First-principles data

We ran r²SCAN on Sn₃TiS₄Te₄ (C2/m) and found that its average distance d_avg from Te to the 4 nearest atoms is 3.022 Å.